Calculations on the aqueous conversion of [Co(C2H3O2)(H2O)5]⁺ (octahedral, quartet, ligand bound by 1 carboxyl O) to [Co(C2H3O2)(H2O)3]⁺ (trigonal bipyramidal, quartet, ligand bound by 2 carboxyl O) (balanced by liquid water; ligand, in any protonation state: acetate) with LC-ωPBE-D3(BJ)/SMD//B3LYP-D4 with no outer waters (remark: not checked against measurements) yield a standard Gibbs energy change at 25 °C of 7.4 kJ/mol.
Calculations on the aqueous conversion of [Hf(SO3)(OH)2(H2O)3] (pentagonal bipyramidal, singlet, ligand bound by 2 O) to [Hf(SO3)(OH)2(H2O)2] (octahedral, singlet, ligand bound by 2 O) (balanced by liquid water; ligand, in any protonation state: sulfite) with ωB97M-V/SMD//B3LYP-D4 with no outer waters (remark: not checked against measurements) yield a standard Gibbs energy change at 25 °C of -2.4 kJ/mol.
With r2SCAN-D4/SMD//B3LYP-D4 with no outer waters, we obtain for the aqueous conversion of [Mg(C5H7O2)(H2O)4]⁺ (octahedral, singlet, ligand bound by 2 carbonyl O) to [Mg(C5H7O2)(H2O)3]⁺ (trigonal bipyramidal, singlet, ligand bound by 2 carbonyl O) (balanced by liquid water; ligand, in any protonation state: acetylacetonate) (remark: not checked against measurements) a standard Gibbs energy change at 25 °C of 13.4 kJ/mol.
Calculations on the aqueous conversion of [Ta(O2)2(OH)2(H2O)]⁻ (distorted pentagonal bipyramidal, singlet, ligand bound by 4 O) to [Ta(O2)2(OH)2(H2O)2]⁻ (dodecahedral, singlet, ligand bound by 4 O) (balanced by liquid water; ligand, in any protonation state: peroxide) with LC-ωPBE-D3(BJ)/SMD//B3LYP-D4 with no outer waters (remark: not checked against measurements) yield a standard Gibbs energy change at 25 °C of 28.0 kJ/mol.
Calculations on the aqueous conversion of [Mg(SO4)(H2O)5] (octahedral, singlet, ligand bound by 1 sulfuryl O) to [Mg(SO4)(H2O)4] (octahedral, singlet, ligand bound by 2 sulfuryl O) (balanced by liquid water; ligand, in any protonation state: sulfate) with r2SCAN-D4/SMD//B3LYP-D4 with no outer waters (remark: not checked against measurements) yield a standard Gibbs energy change at 25 °C of 13.1 kJ/mol.
With ωB97M-V/SMD//B3LYP-D4 with no outer waters, we obtain for the aqueous conversion of [Ge(C2H4NO2)(OH)3(H2O)] (distorted octahedral, singlet, ligand bound by 1 amine N and 1 carboxyl O) to [Ge(C2H4NO2)(OH)3] (trigonal bipyramidal, singlet, ligand bound by 1 amine N and 1 carboxyl O) (balanced by liquid water; ligand, in any protonation state: glycinate) (remark: not checked against measurements) a standard Gibbs energy change at 25 °C of -12.3 kJ/mol.
Calculations on the aqueous conversion of [La(HPO4)(H2O)8]⁺ (capped square antiprismatic, singlet, ligand bound by 1 phosphoryl O, protonated at phosphoryl O) to [La(HPO4)(H2O)7]⁺ (dodecahedral, singlet, ligand bound by 1 phosphoryl O, protonated at phosphoryl O) (balanced by liquid water; ligand, in any protonation state: phosphate) with PBE0-D3(BJ)/SMD//B3LYP-D4 with no outer waters (remark: not checked against measurements) yield a standard Gibbs energy change at 25 °C of -2.8 kJ/mol.
With ωB97M-V/SMD//B3LYP-D4 with 12 explicit outer waters and a learned potential's vibrations, we obtain for the aqueous conversion of [Al(C5H8NO4)(OH)(H2O)4]⁺ (octahedral, singlet, ligand bound by 1 carboxyl O, protonated at amine N) to [Al(C5H7NO4)(H2O)3]⁺ (octahedral, singlet, ligand bound by 1 amine N and 2 carboxyl O) (balanced by liquid water; ligand, in any protonation state: L-glutamate) (remark: not checked against measurements; unsure by about 10 kJ/mol) a standard Gibbs energy change at 25 °C of 9.0 kJ/mol.
With LC-ωPBE-D3(BJ)/SMD//B3LYP-D4 with no outer waters, we obtain for the aqueous conversion of [Ru(HPO4)(H2O)5]⁺ (octahedral, doublet, ligand bound by 1 phosphoryl O, protonated at phosphoryl O) to [Ru(H2PO4)(OH)(H2O)4]⁺ (octahedral, doublet, ligand bound by 1 phosphoryl O, protonated at phosphoryl O ×2) (balanced by liquid water; ligand, in any protonation state: phosphate) (remark: not checked against measurements) a standard Gibbs energy change at 25 °C of -7.4 kJ/mol.
Calculations on the aqueous conversion of [WO2(HPO4)(OH)2(H2O)]²⁻ (distorted octahedral, singlet, ligand bound by 1 phosphoryl O, protonated at phosphoryl O) to [WO3(H2PO4)(OH)]²⁻ (trigonal bipyramidal, singlet, ligand bound by 1 phosphoryl O, protonated at phosphoryl O ×2) (balanced by liquid water; ligand, in any protonation state: phosphate) with r2SCAN-D4/SMD//B3LYP-D4 with no outer waters (remark: not checked against measurements) yield a standard Gibbs energy change at 25 °C of -2.3 kJ/mol.
With ωB97M-V/SMD//B3LYP-D4 with 12 explicit outer waters and a learned potential's vibrations, we obtain for the aqueous conversion of [Zn(C2H6O7P2)(H2O)4] (octahedral, singlet, ligand bound by 2 phosphoryl O, protonated at alcohol O and phosphoryl O ×2) to [Zn(C2H6O7P2)(H2O)4] (trigonal bipyramidal, singlet, ligand bound by 1 phosphoryl O, protonated at alcohol O and phosphoryl O ×2) (ligand, in any protonation state: 1-hydroxyethane-1,1-diphosphonate) (remark: not checked against measurements; unsure by about 10 kJ/mol) a standard Gibbs energy change at 25 °C of 8.0 kJ/mol.
With LC-ωPBE-D3(BJ)/SMD//B3LYP-D4 with no outer waters, we obtain for the aqueous conversion of [Cu(NO3)2(H2O)4] (octahedral, doublet, ligand bound by 2 O) to [Cu(NO3)2(H2O)2] (square planar, doublet, ligand bound by 2 O) (balanced by liquid water; ligand, in any protonation state: nitrate) (remark: not checked against measurements) a standard Gibbs energy change at 25 °C of -11.7 kJ/mol.